Calculated properties

Q: What does r²SCAN+rVV10 give for SbI3Cl8 (P-1)?
A: The E above hull is 0.0 meV per atom, the atomization energy per atom is 2.07 eV per atom, the volumetric mass density is 3.50 g/cc and the energy of formation including the spin-orbit interaction is -0.597 eV per atom.

Task: estimate the DFT (r2SCAN) result for HfZrPd (I4mm).
Answer: total DOS at the Fermi energy calculated with SOC 0.62 per eV per atom

Task: estimate the r²SCAN+U result for Rb$_{4}$BaMn$_{3}$F$_{12}$ (Im$\bar{3}$m).
Answer: V$_{zz}$ at the Rb nucleus 4.29 ×10²¹ V/m², quadrupole asymmetry parameter for rubidium 0.00, magnitude of the Rb quadrupole coupling constant 13.8 MHz, max. NQR freq. (Rb) 6.92 MHz, V$_{zz}$ at the Ba nucleus 0.00 ×10²¹ V/m² and V$_{zz}$ at the Mn nucleus -6.00 ×10²¹ V/m²

Task: estimate the DFT (r2SCAN) result for Sc$_{2}$ZrNiAg$_{2}$Al$_{3}$ (Amm2).
Answer: bulk modulus B$_{0}$ 109 GPa